HSE06 predicts that the (11-20) surface of Ba2Pt in R-3m, No. 166 (11.3-Å-thick slab) has a theoretical electronic band gap of 0.00 eV.
HSE06 gives the (010) surface of Ga3Al3Sb2PAs3 in Cm, No. 8 (12.3-Å-thick slab) a theoretical electronic band gap of 1.42 eV.